{"formula": "LiAgCaCl4", "sg": "Imma", "xc": "r2SCAN shifted to the HSE06 gap", "direct absorption onset at α = 1 μm⁻¹ [eV]": 5.05, "calculated energy difference ΔE (absorption onset minus band gap) [eV]": 0.17, "direct absorption onset at α = 10 μm⁻¹ [eV]": 6.04, "α_direct at λ = 589 nm [per μm]": 0.00, "maximum theoretical PV efficiency for a 0.5-micrometer-thick absorber (direct absorption only) [%]": 0.0}